Calculations on Ge on Si's site near the interface of SiO2 on Si0.5Ge0.5(001) strained to Si (4-coordinated site (all O) in amorphous SiO2, 2.2 Å away from interface 1) with HISS (remark: one site in one model; shallow levels aren't counted) yield a stable charge across the gap of Si0.5Ge0.5 of 0.00 e.